Simulation summary

hexagonal Zr2Sc5Pb2N6 (P6_3/mmc), compare: mixture by RPBE => RPBE band gap 0.00 eV
Cu3Sb (P63/mmc), compare: elements by RPBE => RPBE band gap 0.00 eV